First-principles data

Compound & System & Method & Remark & Result \\
\hline
W(CO)6 adsorbed on bare TiN(111), ending in Ti & coverage 1.08 per nm², intact & r2SCAN+rVV10 & the slab's magnetism is unchecked; the slab's magnetism is probably much exaggerated & surface deformation energy 2.22 eV; adsorbate preparation energy 14.90 eV; adsorbate-slab interaction energy, excluding deformation energies -27.12 eV; E$_{ads}$,nl (nonlocal dispersion part of the adsorption energy) -1.05 eV \\
the gas-phase dissociative ionization e⁻ + MoFCl → MoF⁺ + Cl + 2 e⁻ & - & B2GP-PLYP-D3(BJ)//ωB97X-D3(BJ) & not checked against measurements & thermochemical onset at 0 K 12.01 eV \\